DFT results

Calculations on V₂Ag₃Zn intermetallic (P4/mmm) with PET-OMAD-S (machine-learned potential) (remark: not the ground state) yield a lowest optical phonon at the zone centre (negative if imaginary) of 67.64 cm⁻¹.
Calculations on lead zirconate titanate 50/50 (Cm) (-3% isotropic strain within the (010) plane) with HSE06 yield a lowest optical phonon at the zone centre (negative if imaginary) of 25.24 cm⁻¹.
Calculations on TiPt₅ intermetallic (Cmmm) with PBEsol yield a lowest optical phonon at the zone centre (negative if imaginary) of 96.81 cm⁻¹.
With PBEsol, we obtain for lutetium scandium indium nitride (LuScIn₂N₄) (I4/mmm) (under an applied pressure of 8 GPa) a lowest optical phonon at the zone centre (negative if imaginary) of 115.7 cm⁻¹.
With HSE06, we obtain for MgTi₂Cu₃ intermetallic (P4/mmm) (fixed MgTi₂Pd₃ cell) (remark: doubtful) a lowest optical phonon at the zone centre (negative if imaginary) of 88.73 cm⁻¹.
Calculations on Hg₂Cd₂STe₃ (R3m) with MACE-MPA-0 (machine-learned potential) yield a lowest optical phonon at the zone centre (negative if imaginary) of 18.23 cm⁻¹.
Calculations on ZrNiCuAl (P-3m1) with EAM (force field) yield a lowest optical phonon at the zone centre (negative if imaginary) of 88.96 cm⁻¹.
With SevenNet-0 (machine-learned potential), we obtain for indium gallium aluminum antimonide (InGa₂AlSb₄) (I4̄2m) a lowest optical phonon at the zone centre (negative if imaginary) of 56.28 cm⁻¹.
Calculations on PdNi₂AgSn₂ intermetallic (Cmmm) (+2.4% equibiaxial strain in (100), other strain components zero) with PET-OMat-S (machine-learned potential) yield a lowest optical phonon at the zone centre (negative if imaginary) of 37.53 cm⁻¹.
Calculations on Sc3Ir2Ni (Cmmm) with MACE-MPA-0 (machine-learned potential) yield a lowest optical phonon at the zone centre (negative if imaginary) of 74.33 cm⁻¹.
With r2SCAN, we obtain for In₅P₂AsSb₂ (R3m) a lowest optical phonon at the zone centre (negative if imaginary) of 27.62 cm⁻¹.
With PBEsol, we obtain for TiRb₂F₄Cl₂ (C2/m) a lowest optical phonon at the zone centre (negative if imaginary) of 35.74 cm⁻¹, a mean electronic relative permittivity of 2.615 and a long-wavelength refractive index (mean over directions) of 1.617.
With HSE06, we obtain for MgCuAl intermetallic (Imma) (under an applied pressure of 10 GPa) a lowest optical phonon at the zone centre (negative if imaginary) of 115.8 cm⁻¹.
Calculations on Ga₂PBi (I4̄2d) with PBEsol yield a lowest optical phonon at the zone centre (negative if imaginary) of 47.03 cm⁻¹.
Calculations on Ga₅PAs₃Sb (R3m) with GFN1-xTB (tight binding) yield a lowest optical phonon at the zone centre (negative if imaginary) of 22.50 cm⁻¹.
With LDA, we obtain for Al₃InP₃Sb (R3m) a lowest optical phonon at the zone centre (negative if imaginary) of 46.85 cm⁻¹.
Calculations on GaCl₂I (C2/m) with optPBE-vdW yield a lowest optical phonon at the zone centre (negative if imaginary) of 26.24 cm⁻¹.
With r2SCAN, we obtain for IrNi5 (Cmmm) (-1.5% biaxial strain in the (010) plane) a lowest optical phonon at the zone centre (negative if imaginary) of 144.6 cm⁻¹.
With PBEsol, we obtain for LiTaIrAl intermetallic (F4̄3m) (under an applied pressure of 4 GPa) a lowest optical phonon at the zone centre (negative if imaginary) of 180.1 cm⁻¹, a mean electronic relative permittivity of 20.86, a long-wavelength refractive index (mean over directions) of 4.567 and a birefringence (extraordinary less ordinary index) of 0.000.
Calculations on rubidium tantalate (R3̄) with HSE06 yield a lowest optical phonon at the zone centre (negative if imaginary) of 81.04 cm⁻¹.
With r2SCAN+D3(BJ), we obtain for potassium hydrogen fluoride (R3̄m) a lowest optical phonon at the zone centre (negative if imaginary) of 138.5 cm⁻¹, a mean electronic relative permittivity of 1.678, a long-wavelength refractive index (mean over directions) of 1.295 and a birefringence (extraordinary less ordinary index) of 0.044. Experiment gives KHF2 (I4/mcm) a refractive index of 1.354 (single crystal, at 589 nm, in the basal plane).
With rVV10, we obtain for TeOF₂ (Pca2₁) a lowest optical phonon at the zone centre (negative if imaginary) of 40.48 cm⁻¹.
Calculations on copper platinum boride (CuPtB₂) (I4̄m2) (under an applied pressure of 4.5 GPa) with PET-MAD-S 1.6 (machine-learned potential) yield a lowest optical phonon at the zone centre (negative if imaginary) of 133.6 cm⁻¹.
With PBEsol, we obtain for lithium barium calcium arsenide (Li₂BaCaAs₂) (P3̄m1) a lowest optical phonon at the zone centre (negative if imaginary) of 72.93 cm⁻¹.